First-principles data

formula & system & functional & remark & result \\
\hline
interstitial O$_{2}$ molecule in a-InGaZnO of composition In:Ga:Zn = 2:1:2 & at the edge of a void, where it stays an S = 1 O$_{2}$ molecule at net charge 0, neither O attached to a metal atom & DFT (r2SCAN) & a learned potential made the glass; not checked against measurements, and a related check on crystals missed; one site in one model; in a larger cell the conduction band may take its electrons & transition level ε(0/−2) measured down from the CBM -0.05 eV; transition level ε(−1/−2) measured down from the CBM -0.29 eV \\
N-for-O substitution in amorphous In-Ga oxide with 1 In to every 5 Ga & O site, d(O–Ga) = 1.91, 2.06, 2.07 Å and d(O–In) = 2.33 Å in the defect-free cell & hybrid DFT (HSE06) & a learned potential made the glass; not checked against measurements, and a related check on crystals missed; a single hole may be bound too weakly; one site in one model & transition level ε(+1/0) measured down from the CBM 1.38 eV; transition level ε(0/−1) measured down from the CBM 1.90 eV; transition level ε(+1/0) measured from the VBM 1.81 eV; transition level ε(0/−1) measured from the VBM 1.29 eV \\